DFT results

orthorhombic Pd$_{3}$Zn (Cmmm) was studied in HSE06 hybrid DFT, where its electronic DOS in a window of about ±0.2 eV centered on the Fermi energy equals 0.507 states/eV per atom and its mean magnitude of the group velocity on the Fermi surface equals 5.583 10⁵ m/s.
MgCu4P2 (R-3m) (-2% uniaxial strain along [11-20]) was studied in GGA-PBEsol, where its electronic DOS in a window of about ±0.2 eV centered on the Fermi energy equals 0.154 states/eV per atom, its E(ε) − E(0) equals 1.079 meV per atom and its uniaxial tensile stress (negative in compression) equals -0.673 GPa.